Calculated properties

According to r²SCAN+rVV10 shifted to the HSE06 gap, KPbPaS4 [Imma] has a na(589 nm) of 2.55, a real part of the refractive index for E ∥ b at 589 nm of 2.40 and a refractive index for 589 nm light polarised parallel to the c-axis of 2.60.
According to r²SCAN shifted to the HSE06 gap, Ruddlesden-Popper Ba2ZrO4 has a refractive index for 589 nm light polarised normal to the c axis of 2.00 and a refractive index for 589 nm light polarised parallel to the c-axis of 2.05.
According to r²SCAN+rVV10 shifted to the HSE06 gap, Tl3PrDy2Te6 [C2/m] has a real part of the refractive index for E ∥ b at 589 nm of 3.54, a refractive index for 589 nm light polarised at an angle of 4° to the a-axis of 3.55 and a principal refractive index at 589 nm (axis nearly normal to the ab plane) of 3.58.
According to r²SCAN+rVV10 shifted to the HSE06 gap, Ba4BiAsCl2 [P2/m] has a real part of the refractive index for E ∥ b at 589 nm of 2.66, a refractive index n for 589 nm light polarised at 9° to the c axis of 2.90 and a RI at 589 nm (almost normal to the bc plane) of 2.97.
At the r²SCAN shifted to the HSE06 gap level, Tl3Cu2O4 [C2/c] shows a refractive index for 589 nm light polarised at an angle of 29° to the a-axis of 2.75, a real part of the refractive index for E ∥ b at 589 nm of 2.96 and a refractive index n for 589 nm light polarised at 10° to the c axis of 3.45.
According to r²SCAN+rVV10 shifted to the HSE06 gap, In2ZrBr2Cl4 [C2/m] has a real part of the refractive index for E ∥ b at 589 nm of 2.24, a refractive index for 589 nm light polarised at an angle of 49° to the a-axis of 2.24 and a refractive index n for 589 nm light polarised at 14° to the c axis of 2.26.
According to r²SCAN+U shifted to the HSE06 gap, Li4FeO4 [P-1] has a refractive index for 589 nm light polarised at an angle of 52° to the a-axis of 2.17, a refractive index n for 589 nm light polarised at 38° to the c axis of 2.46 and a refractive index at 589 nm in a direction 14° from the b axis of 2.93.
At the r²SCAN shifted to the HSE06 gap level, CsBi(CO3)2 [C2/c] shows a refractive index n for 589 nm light polarised at 17° to the c axis of 1.73, a real part of the refractive index for E ∥ b at 589 nm of 1.78 and a refractive index for 589 nm light polarised at an angle of 39° to the a-axis of 1.82.
At the r²SCAN shifted to the HSE06 gap+SOC level, Sr2PbSe3 [Immm] shows a na(589 nm) of 2.96, a real part of the refractive index for E ∥ b at 589 nm of 4.70 and a refractive index for 589 nm light polarised parallel to the c-axis of 2.90.
At the r²SCAN+rVV10 shifted to the HSE06 gap level, C10H8N12O2Zn2 [C2/c] shows a na(589 nm) of 1.59, a refractive index along c* at a wavelength of 589 nm of 1.99 and a real part of the refractive index for E ∥ b at 589 nm of 2.06.
According to r²SCAN shifted to the HSE06 gap, CuSnTeO6 [C2/c] has a refractive index at 589 nm in a direction 44° from the b axis of 2.01, a refractive index at 589 nm in a direction 46° from the b axis of 2.02 and a refractive index for 589 nm light polarised at an angle of 23° to the a-axis of 2.07.
At the r²SCAN shifted to the HSE06 gap level, K2TaNbO6 [P4mm] shows a refractive index for 589 nm light polarised normal to the c axis of 2.24 and a refractive index for 589 nm light polarised parallel to the c-axis of 2.17. Experimentally, KTa0.5Nb0.5O3 (alloy) has a refractive index of 2.275 (film, at 488 nm). Experimentally, KTa0.5Nb0.5O3 (alloy, tetragonal perovskite, P4mm) has a refractive index of 2.258 (at 632.8 nm, in the basal plane, 298 K, epitaxial film on (001) MgO, prism coupling).